Within DFT (LDA), the (010) surface of CaZrO3 in Cmcm (5.2 Å film) is found to have an IP of 3.59 eV. A neutral missing bromine atom (v$_{\mathrm{Br}}$) in a sheet of PtSe$_2$Br$_2$ (20 atoms per supercell) was studied in DFT-HSE06 (remark: doubtful), where its IP equals 6.57 eV. Within DFT-r2SCAN, the (100) surface of Cs2NiBr5 in I4mm (15.0 Å film) is found to have an IP of 6.29 eV. A (100) film of CdHgS2 (about 10 Å thick ({110} on the underlying cubic axes), with Te for the outermost S) was studied in TASK, where its IP equals 4.91 eV. A (100)-cut slab of RbCaSb (thickness: approx. 11 Å) was studied in HSEsol, where its IP equals 3.61 eV. The (0 0 1) facet of Sc$_2$S$_3$ in Fddd (t$_{film}$ = 21.8 Å) was studied in MS0, where its IP equals 5.76 eV. The (11-20) surface of Cs2SiH6 in P-3m1 (5.7 Å film) was studied in DFT-r2SCAN, where its IP equals 3.48 eV. Within DFT-r2SCAN, the (1 1 0) facet of Pb$_4$CdS$_5$ in I4 (t$_{film}$ = 6.5 Å) is found to have an IP of 4.85 eV. The (1 0 0) facet of AgGa$_2$AsSe$_2$ in I$\bar{4}$m2 (t$_{film}$ = 4.0 Å) was studied in DFT-PBEsol, where its IP equals 4.39 eV. Within r2SCAN+rVV10, the (0 0 1) facet of BiAsS$_3$ in Pnma (t$_{film}$ = 13.0 Å) is found to have an IP of 5.61 eV. The (0 1 0) facet of ZnBi$_2$O$_4$ in C2/m (t$_{film}$ = 5.1 Å) was studied in DFT-HSE06, where its IP equals 5.75 eV. The (11$\bar{2}$0) facet of MgCdTe$_2$ in R3m (t$_{film}$ = 11.4 Å) was studied in DFT (LDA), where its IP equals 5.62 eV.